First-principles data

When Co substituting for Si at the Σ11 (113)[1-10] symmetric tilt grain boundary in fluorite CoSi2 (one antisite atom per 0.94 nm²) is calculated with PBEsol (remark: not checked against measurements; the fracture surfaces are metastable), the Rice-Wang change in the work of separation per antisite atom (negative if embrittling) (antisite atom left where the cleavage finds it) is 0.70 eV.
We ran r2SCAN on HSE06 geometries on a fluorine dopant on an oxygen site (FO) in hafnon (HfSiO₄) (charge 0, spin 1/2, about Cs symmetry, nucleus: Si with 3 O at 1.61 to 1.62 Å and 1 Si at 2.66 Å, with the most spin) (remark: this charge is never the stable one; the isotropic part lacks core polarization) and found that its isotropic ²⁹Si hyperfine coupling a is -808 MHz and its axial ²⁹Si hyperfine coupling b (A∥ = a + 2b) is -48.6 MHz.
We ran CCSD(T)//ωB97X-D3(BJ) on the bimolecular gas-phase exchange SiHCl₃ + TiCl₄ → SiCl₄ + TiHCl₃ (remark: not checked against measurements) and found that its reaction enthalpy at 298 K is 88.1 kJ/mol.
We ran r2SCAN ΔSCF on r2SCAN+rVV10 geometries on an O atom (bonded to C and Ta; one of 5 alike) of gaseous pentamethoxotantalum (Ta(OMe)5) (isolated molecule) (remark: its lab check passed, but lacked some of these elements) and found that its core-level O 1s binding energy (from the vacuum level, calibrated to one measured line) is 536.99 eV, its core-level O 1s binding-energy shift (relative to O bonded to 2 H in gaseous H2O) is -2.91 eV, its initial-state part of the O 1s shift (relative to O bonded to 2 H in gaseous H2O) is -0.42 eV and its final-state (screening) part of the O 1s shift (relative to O bonded to 2 H in gaseous H2O) is -2.49 eV.
We ran B2GP-PLYP-D3(BJ)//ωB97X-D3(BJ) on the reaction CHF₂CHF(g) → CHF₂CF(g) + H(g) (parent molecule: 1,2,2-trifluoroethyl radical) (remark: not checked against measurements) and found that its bond dissociation energy at 0 K is 4.14 eV.
We ran r2SCAN+rVV10 on Bi_ad on free-standing ML GaS and found that its most stable charge with Fermi level in mid gap is 0.00 e.
We ran rev-vdW-DF2 on the reaction Pt(CH3)3(Cp)* → Pt(CH3)2(Cp)* + CH3* on Si-terminated PtSi(011) (axes b < a < c) (remark: this method puts whole depositions too far uphill) and found that its reaction energy (each species adsorbed separately) is -2.98 eV.
We ran vdW-DF2 on GaEt3 adsorbed on bare Ir(111) (coverage 0.98 per nm², reacted: split into GaC2H5 (on Ir) and 2 × C2H5 (on Ir), 2 Ga-C bonds opened) (remark: the same calculation in r2SCAN+rVV10 missed its lab check) and found that its reactive adsorption energy from the gas (negative if exothermic) is -2.57 eV.
When molybdenum in an interstitial position (Moᵢ) in ordered Ga₀.₁₂₅Al₀.₈₇₅N (Cm) (an ordered alloy) is calculated with DD-RSH-CAM (remark: a lower state may be missing; a charge may not be stable; a further charge may be stable; this method missed its lab check), the lowest stable charge is -2 e.
When the isolated neutral Pd–Hg diatomic system (lowest electronic state found, relative to the separate atoms) is calculated with scalar-relativistic Hartree-Fock (remark: not checked against measurements), the interaction energy (0.9 Å apart) is 470.3 eV, the interaction energy (1 Å apart) is 299.5 eV, the interaction energy (1.1 Å apart) is 194.4 eV, the interaction energy (1.2 Å apart) is 128.1 eV, the interaction energy (1.3 Å apart) is 85.55 eV and the interaction energy (1.4 Å apart) is 57.54 eV.
When rutile-structured TiO₂ with 1 zinc substituted for titanium and 1 missing oxygen atom per 16 formula units (lowest arrangement found, stress-free, space group Cm, the ideal rutile cell's axes a ≤ b) is calculated with PBEsol on r2SCAN+rVV10 geometries (remark: this method missed its lab check), the optical permittivity along a is 6.79, the optical permittivity along b is 6.79 and the optical permittivity along c is 8.05.
When a shorted capacitor of wurtzite Zn0.67Mg0.33O (0001) between Pt(111) electrodes (8 cation planes thick, ordered alloy with zigzag chains of the rarer cation, fcc Pt strained to fit the film, abrupt single-domain model, planes counted from the interface that the polarization points away from) is calculated with r2SCAN+rVV10 (remark: not checked against measurements), the mean cation Bader charge in cation plane 1 is 1.41 e, the mean cation Bader charge in cation plane 2 is 1.40 e, the mean cation Bader charge in cation plane 3 is 1.41 e, the mean cation Bader charge in cation plane 4 is 1.41 e, the mean cation Bader charge in cation plane 5 is 1.41 e and the mean cation Bader charge in cation plane 6 is 1.41 e.
We ran PBE0-D3(BJ)//ωB97X-D3(BJ) on the gas-phase dissociative electron attachment e⁻ + Al(CH2Ph)Cl2 → AlCl2⁻ + CH2Ph (remark: not checked against measurements) and found that its thermochemical threshold energy at 0 K is 0.64 eV.
We ran optB88-vdW//rev-vdW-DF2 on the SiH(ads) layer on TiSi(210) (Si-term., b < c < a) (0.97 nm² cell) (remark: not checked against measurements; at best metastable in rev-vdW-DF2) and found that its mean formation energy per adsorbate (16.4 per nm², against SiH4(g) and H2(g)) is 0.13 eV.
When the gas-phase dissociative ionization e⁻ + MoO2(acac) → MoO(acac)⁺ + O + 2 e⁻ (acac: acetylacetonato) is calculated with PBE0-D3(BJ)//ωB97X-D3(BJ) (remark: not checked against measurements), the thermochemical threshold energy at 0 K is 12.79 eV.
When the isolated neutral Ge–Kr diatomic system (lowest electronic state found, positive if the Kr end is positive) is calculated with scalar-relativistic r2SCAN, the dipole moment (0.25 Å apart) is -0.76 D, the dipole moment (0.3 Å apart) is 4.49 D, the dipole moment (0.35 Å apart) is 4.03 D, the dipole moment (0.4 Å apart) is 3.06 D, the dipole moment (0.45 Å apart) is 1.33 D and the dipole moment (0.5 Å apart) is 0.83 D.
When the aqueous cleavage of the Si-H bond of Si(BH3⁻)(SiH3)(OH)-H (a cluster model of silicon with boron) by HF (3 further explicit waters, etchant at 1 mol/L, an alternative to the lowest path found, dissociative path) is calculated with PBE0-D3(BJ)/SMD//B3LYP-D4 (remark: this method missed its lab check; rough, as a constrained structure stands in for a saddle), the Gibbs energy barrier at 25 °C (largest rise from the reactants or any minimum reached first) is 109.6 kJ/mol.
When interstitial hydrogen near the interface between amorphous Al₂O₃ and the underlying amorphous SiO₂ (5.1 Å into the amorphous SiO2 from interface 1, bonded to 1 O at charge +1, bonded to 1 Si at charge -1) is calculated with HSE06 (remark: one site in one model; a metastable level; its depth differs with its charge; this method missed its lab check), the transition level above valence band of amorphous SiO2 (0/-1) is 2.95 eV and the transition level below conduction band of amorphous SiO2 (0/-1) is 4.53 eV.
We ran LAK on r2SCAN+rVV10 geometries on 2H-MoTe2 (P63/mmc) with As on 2.08% of the Te sites (5.4×10²⁰ cm⁻³) (bulk layered crystal, periodic array of neutral dopants, at the undoped r2SCAN+rVV10 lattice, no spin-orbit coupling) (remark: not checked against measurements) and found that its shift of the valence band edge on doping (aligned at the host's cores) is 0.132 eV, its spectral weight kept by the valence band edge is 77 %, its share of the valence band edge on As is 5.4 %, its spin splitting of the valence band edge (minority minus majority) is 0.087 eV, its shift of the conduction band edge on doping (aligned at the host's cores) is 0.030 eV and its spectral weight kept by the conduction band edge is 98 %.
We ran harmonic transition-state theory on r2SCAN+rVV10//rev-vdW-DF2 on the reaction TiCl4* + Si* → TiCl3* + SiCl* on Si/Ti-terminated C54-TiSi2(131) (axes a < b < c) (remark: the same calculation in rev-vdW-DF2 missed its lab check on barriers; the barrier may be too low, as DFT didn't follow the whole path) and found that its log10 of the forward rate constant in s⁻¹ (200 °C, per site at unit coverages) is 1.8, its log10 of the forward rate constant in s⁻¹ (300 °C, per site at unit coverages) is 3.7, its log10 of the forward rate constant in s⁻¹ (400 °C, per site at unit coverages) is 5.1 and its log10 of the backward rate constant in s⁻¹ (300 °C, per site at unit coverages) is 2.2.
We ran r2SCAN + T-matrix and Boltzmann transport on substitutional iodine (IC) in cubic diamond (C) (charge +1, no free-carrier scattering) (remark: this method missed its lab check on dopants that give free carriers; rough, as it's largely extrapolated to long waves) and found that its lattice thermal conductivity at 300 K (1e21 defects/cm³) is 85.5 W/(m K).
We ran ωB97M-V/SMD//B3LYP-D4 on the second transition state for Si–Sn bond cleavage by aqueous F⁻ in the SiGeSn cluster model SiF₃-SnH₃ (3 further explicit waters, etchant at 1 mol/L, associative path; at this point: Si-O forms) and found that its Si-Sn Wiberg bond order (bond to the leaving group) is 0.85, its intrinsic atomic orbital charge on the central Si is 1.66 e, its intrinsic atomic orbital charge on the leaving Sn is 0.34 e and its Si-O Wiberg bond order (forming bond) is 0.09.
When an O atom (neighbours Ga at 1.84 Å (which has 4 O), Zn at 1.99 Å (4 O), Zn at 2.07 Å (5 O), Zn at 2.31 Å (5 O); 2.62 Å from the defect) at interstitial H (charge 0; as H on metal; nearest metals Zn at 1.7 Å, Ga at 2.1 Å, Ga at 2.6 Å, In at 2.9 Å and In at 3.3 Å) in amorphous InGaZnO4 (cooled at 3 K/ps) is calculated with LAK on r2SCAN geometries (remark: a learned potential made the glass; the structure isn't a minimum in HSE06; this form is never the stable one in HSE06), the net s spin on the atom (in its PAW sphere) is 0.004 electrons and the net p spin on the atom (in its PAW sphere) is 0.088 electrons.
When the reaction Ti(Cp)* → Ti(cyclo[CCHCHCHCH])* + H* on Al-terminated Al3Ti(110) is calculated with r2SCAN+rVV10//rev-vdW-DF2 (remark: the same calculation in rev-vdW-DF2 missed its lab check), the activation barrier from the adsorbed reactant is 1.96 eV.